Computed values

Q: What does DFT (r2SCAN) give for GdZnSbO in P4/nmm?
A: The in-plane strain for the best match to the Ge(001) substrate without symmetry breaking is 2.1 %, the lattice mismatch strain with Ge(001) for the best simple match that retains symmetry is 2.1 % and the ε_misfit on Ge(001) (best simple lattice match) is 2.1 %.

Task: estimate the DFT (r2SCAN) result for Ba4ZrTi3O12 in I4mm.
Answer: in-plane strain for the best match to the Ge(001) substrate without symmetry breaking 0.6 %, minimum matching area on Ge(001) within 2% lattice mismatch 64 Å², lattice mismatch strain with Ge(001) for the best simple match that retains symmetry 0.6 % and ε_misfit on Ge(001) (best simple lattice match) 0.6 %

Q: What does DFT (r2SCAN) give for eulytine-type bismuth orthogermanate?
A: The in-plane strain for the best match to the Ge(001) substrate without symmetry breaking is 23.9 %, the lattice mismatch strain with Ge(001) for the best simple match that retains symmetry is 23.9 % and the ε_misfit on Ge(001) (best simple lattice match) is 17.3 %.